According to rev-vdW-DF2, As4Bi4SSe8Te3 [Pm, no. 6] (remark: doubtful: the gap is so narrow that the bands may be inverted) has a me* of 0.13 m_0.

At the HSE12s level, a neutral Sr monovacancy (V_{Sr}) (8-fold site) in Cr2O8Sr3 [C2, no. 5] (26-site supercell) (remark: doubtful) shows a calculated largest eigenvalue gap in the neighborhood of the Fermi level of 2.918 eV.

At the OFR2 level, CuGaTe4Zn2 [I-42m, no. 121] shows a calculated largest eigenvalue gap in the neighborhood of the Fermi level of 0.841 eV and a calculated highest occupied to lowest unoccupied eigenvalue gap of 0.841 eV.

According to hybrid DFT (HSE06), GaIn2Sr4(10-11) [R-3m, no. 166] (4.8-Å-thick slab) has a workfunction of 2.41 eV.

According to HISS, the (10-10) surface of Hf6VAs2 [P-62m] (12.7 Å film) has a density of states within about 0.2 eV of the Fermi energy of 0.544 states/eV per atom.

According to DFT (PBEsol), Cd2HgO3(010) [Imm2, no. 44] (10.8-Å-thick slab) has a valence band maximum below the vacuum level of 5.77 eV.

At the r²SCAN+D3(BJ) level, a two-dimensional structure of I4TiZr [Cm, no. 8] (layer count 1) shows an enthalpy of formation of -1.11 eV atom⁻¹.

According to DFT (r2SCAN), a B-for-C substitution (B_{C}) in CCaGe2Mo2 [P4/mmm, no. 123] (substituted fraction x = 1/4) has a density of states within about 0.4 eV of the Fermi energy of 0.426 states/eV per atom.

According to DFT (r2SCAN), D024 Pd3Zr(0001) [P6_3/mmc, no. 194] (16.1-Å-thick slab) has a workfunction of 4.63 eV.

At the N12 level, a Mn-for-Cu substitution (Mn_{Cu}) in Ag3Cl4Cu [I-42m, no. 121] (substituted fraction x = 1/4) (remark: doubtful: the moment doesn't fit the electron count, so bands are partly filled on this k-mesh) shows a total magnetization of the cell of 4.79 μ_B and a highest spin moment of any atom of 4.158 μ_B.

According to HISS, CoCu3Ni(11-20) [R3m, no. 160] (3.7-Å-thick slab) (remark: doubtful) has a workfunction of 4.22 eV.

According to hybrid DFT (HSE06), a Pb-for-Ta substitution (Pb_{Ta}) (13-fold site) in SeTa2 [P4/nmm, no. 129] (substituted fraction x = 1/16) has a density of states within about 0.4 eV of the Fermi energy of 0.365 states/eV per atom.